Calculated properties

According to hybrid DFT (HSE06), 6.25 cat% Y-doped polar orthorhombic HfO2 (Pca21) with charge-compensating vacancies on 1.56% of the oxygen sites and dopants sequentially filling neighboring cation layers perpendicular to the c axis (relaxed lattice, Hf30Y2O63 simulation cell) has a one third of the trace of the static dielectric tensor at fixed strain of 21.1, an ε_11^S (static, a = long axis) of 18.6, a static dielectric tensor component ε_22 at constant strain of 22.1 and a static relative permittivity ε_r along the polar c-axis at constant strain of 22.5.
At the r2SCAN+rVV10 level, Pca21-phase HfO2 doped with 12.5% La and 6.25% Ge (cation-site basis) and containing 3.12% compensating O vacancies (O-site basis) (σ = 0, single SQS configuration, Hf26La4Ge2O62) (remark: not checked against measurements; the polar phase is strongly distorted; the cell is held, and may deform if free) shows an average high-frequency dielectric constant ε_∞ of 4.61.